When the reaction SiCl4 → SiCl3* + Cl* (dissociative adsorption) on bare α-Al2O3(0001) (in-plane supercell area of 1.37 nm²) is calculated with HSE06-D3(BJ)//r²SCAN+rVV10 (remark: r2SCAN+rVV10 missed its lab check on barriers), the intrinsic activation energy (adsorbed state to transition state) is 0.77 eV, the relative energy of the TS (separated reactants = 0) is -0.12 eV, the reverse activation barrier E$_{a}$,r is 1.96 eV and the effective barrier (largest climb from any state to a later one along the reaction path) is 0.77 eV.
When the reaction O-H* + O-Mn(iPr-amd)* → (O)2Mn* + HiPr-amd (later ligand exchange; following O-H* + Mn(iPr-amd)2 → O-Mn(iPr-amd)* + HiPr-amd; the grafted Mn is bonded to one O and one OH of the surface; iPr-amd = N,N'-diisopropylacetamidinato) on OH-terminated amorphous SiO$_{2}$ (4.1 OH/nm²) (A = 1.45 nm² per surface cell) is calculated with RPBE//r²SCAN+rVV10 (remark: r2SCAN+rVV10 missed its lab check on barriers; a second program differs on some of this step's energies; one patch of a glass that a learned potential made), the forward activation energy is 0.10 eV, the reverse activation energy from the adsorbed products is 0.51 eV and the overall energy barrier including desorption (largest rise from any state to a later one) is 0.34 eV.